DFT results

[r2SCAN+rVV10] C3H10Br3NSn (P21): elastic constant (C46) = 1.6 GPa
[r2SCAN meta-GGA] SrIn5Ga2 (#71): states at the Fermi level per eV per atom of its element (Sr 4d) = 0.29, states at the Fermi level per eV per atom of its element (In 5s) = 0.11, states at the Fermi level per eV per atom of its element (In 5p) = 0.26, states at the Fermi level per eV per atom of its element (Ga 4s) = 0.067, states at the Fermi level per eV per atom of its element (Ga 4p) = 0.19
[HSE06 hybrid DFT] Cs4(O2)F3 (C2/c): sizes of the largest moments within atomic spheres (O) = 0.31 μB
[HSE06 hybrid DFT] LiDyZrS4 (Imma) (remark: 4f levels left out): theoretical least direct gap = 2.01 eV
[r2SCAN meta-GGA] HfZr6Ti2 (#191): states at the Fermi level = 0.89 per eV per atom
[r2SCAN+rVV10] Na3Ba3AsP2 (P-62m): quadrupole coupling size (Ba) = 70.2 MHz, highest NQR line (Ba) = 35.2 MHz, field gradient Vzz (As) = -1.71 ×10²¹ V/m², field gradient's asymmetry (As) = 0.00, quadrupole coupling size (As) = 12.8 MHz, highest NQR line (As) = 6.42 MHz
[r2SCAN+rVV10 shifted to the HSE06 gap] C8H10FeN4O6S2 (#2): refractive index at 589 nm (at 60° from b) = 1.55, refractive index at 589 nm (at 28° from a) = 1.94, refractive index at 589 nm (at 35° from c) = 1.99
[r2SCAN+rVV10] SrInSe2 (#1): mean Bader charge (Sr) = 1.52 e, mean Bader charge (In) = 0.79 e, mean Bader charge (Se) = -1.15 e